DFT results

t-Hf0.5Zr0.5O2 (112) slab in vacuum (P42/nmc, 8 cation layers), cations ordered in alternating Hf and Zr planes, 3 HCl added to each face of the 37 Å² surface cell, Miller indices for a 3.6 × 3.6 × 5.2 Å cell by PBEsol on r2SCAN+rVV10 geometries (remark: not checked against measurements; it may have no barrier to the lower form; rough, as the bare film leaves this phase; only metastable) → energy change from the bare film (per HCl taken up, negative if favorable) -1.305 eV
bare W(110), reaction Hf(MeCp)2Me(OMe) → Hf(MeCp)2(OMe)* + Me* (Hf(MeCp)2Me(OMe) = methoxo(methyl)bis(methylcyclopentadienyl)hafnium) at a full inhibitor layer of trimethoxy(propyl)silane (bound by Si(nPr)(OMe)3 → SiC5H13O2* + CH2O* + ½ H2; 2.0 per nm²), less one molecule per cell,, 1.48 nm² cell by optB88-vdW//r2SCAN+rVV10 (remark: not checked against measurements; from a constrained structure, not a true saddle; the reference layer relaxed to a lower form) → transition-state energy (relative to the separated reactants) -1.06 eV, activation barrier (from the adsorbed state) 0.56 eV, shift of the transition-state energy by the inhibitor (inhibited less uninhibited surface, each at its best site) 1.35 eV
Mo3Si film grown by thermal ALD from successive MoOCl4, SiCl4 and H2 exposures, in that order, on Si-terminated Mo3Si(110), doses: 10 Pa for 2 s then 100 Pa for 10 s then 100 Pa for 10 s, with 5 s purges by a mean-field microkinetic model on rev-vdW-DF2 (worse than guessing on published processes) (remark: this model missed its lab check; saturation is unsure, as dense layers rebuild the surface; etching; that may be false, as this functional puts deposition too far uphill; the amount may depend on the film's assumed reach) → net Mo growth per cycle (400 °C) -5.8 atoms/nm², net Si growth per cycle (400 °C) -1.9 atoms/nm²
α-GeTe (R3m, No. 160), H incorporated on the Te sublattice (HTe), dopant-favourable growth limit, (Δμ_H, Δμ_Te) = (-0.71, -0.08) eV with respect to the elements by r2SCAN+rVV10 with HSE06 band edges (remark: not checked against measurements) → formation energy with Fermi level at valence band top (charge +1) 2.49 eV, formation energy with Fermi level at valence band top (charge -1) 2.65 eV
GaN, Mg interstitial (Mg_i), +2 charge state, 1 × 10²⁰ defects per cm³, excluding phonon scattering by free carriers by HSE06 (partly with r2SCAN force constants) + T-matrix and Boltzmann transport (remark: the same calculation in r2SCAN missed its lab check on dopants that give free carriers; the defect's scattering is probably a little low) → mean phonon-defect scattering rate from the force-constant change alone (1 THz) 0.039 ns⁻¹, mean phonon-defect scattering rate from the force-constant change alone (1.5 THz) 0.22 ns⁻¹, mean phonon-defect scattering rate from the force-constant change alone (2 THz) 0.82 ns⁻¹, mean phonon-defect scattering rate from the force-constant change alone (3 THz) 7.9 ns⁻¹, mean phonon-defect scattering rate from the force-constant change alone (4 THz) 100 ns⁻¹, mean phonon-defect scattering rate from the force-constant change alone (6 THz) 110 ns⁻¹
amorphous InGaZnO4 of low density (4.75 g/cm³), Ga atom (bonded to 4 O; 2.46 Å from the defect) at interstitial H (charge +1; as a hydroxyl; nearest metals Ga at 2.5 Å, Ga at 2.5 Å, Zn at 2.6 Å, In at 2.9 Å and In at 3.2 Å) by LAK on r2SCAN geometries (remark: such values missed their lab check; a learned potential made the glass; the structure isn't a minimum in HSE06) → quadrupole coupling C_Q of ⁷¹Ga -13.9 MHz
wurtzite GaN with Sc on 25% of the cation sites, stress-free, one quasi-random Ga36Sc12N48 cell by DFT-HSE06 (remark: not checked against measurements) → longitudinal sound speed along c at open circuit 7.41 km/s
the reaction MoI3* → MoI2* + I* on Mo(111) by RPBE//rev-vdW-DF2 → activation barrier from the adsorbed reactant 0.35 eV
gaseous GeCl4(NH3)⁻, doublet, in loosely held pieces, anion of: amminetetrachlorogermanium by ωB97X-D3(BJ) → Hirshfeld charge on the Ge atom 0.24 e, least positive Hirshfeld charge on one Cl atom -0.34 e, most positive Hirshfeld charge on one Cl atom -0.26 e, Hirshfeld spin population on the Ge atom 0.38, lowest Hirshfeld spin population on one Cl atom 0.08, highest Hirshfeld spin population on one Cl atom 0.23
Rh(111) with one atom added on the surface, reaction Rh(acac)* → Rh(acac)(g) at the added Rh atom (originally bonded to 3 Rh), 1.55 nm² slab cell by RPBE//r2SCAN+rVV10 (remark: not checked against measurements; another spin state is close in energy; its electronic state is in doubt; r2SCAN+rVV10's magnetism here may be an artefact) → desorption energy of the etch product 2.05 eV
(101) surface of α-cristobalite SiO2 with a single-silanol density of 4.9 nm⁻², etch step (*O)SnF3 + HCl(g) → *OH + SnClF3(g) (HCl breaking the last Sn-O back bond; once the site has reacted with 2 HF; Sn in place of the reacting Si atom; the site also has a dative bond to *OH), A_cell = 1.63 nm² by rev-vdW-DF2//r2SCAN+rVV10 (remark: not checked against measurements) → adsorption energy before reaction (negative if bound) -0.41 eV, reaction energy (from the separated reactants to the separated products) 0.39 eV, reaction energy (from the separated reactants to the separated products, at the best site found) 0.29 eV
clean InP(110), reaction SiH4(g) → SiH3* + H* (dissociative adsorption; SiH3 goes to the P atom and H to the In atom) at two top atoms that surface each other across a trough (bare In and bare P), 1.47 nm² cell by transition-state theory on HSE06-D3(BJ)//r2SCAN+rVV10 (remark: r2SCAN+rVV10 missed its lab check on barriers) → log10 of the rate of crossing the barrier in s⁻¹ (from the gas at 1 Torr, per free site, 400 °C) 2.8, log10 of the rate of crossing the barrier in s⁻¹ (from the gas at 1 Torr, per free site, 550 °C) 2.7, log10 of the rate of crossing the barrier in s⁻¹ (from the gas at 1 Torr, per free site, 700 °C) 2.7, log10 of the rate constant of crossing the barrier in s⁻¹ (from the adsorbed state, 400 °C) 8.6, log10 of the rate constant of crossing the barrier in s⁻¹ (from the adsorbed state, 550 °C) 9.0, log10 of the rate constant of crossing the barrier in s⁻¹ (from the adsorbed state, 700 °C) 9.2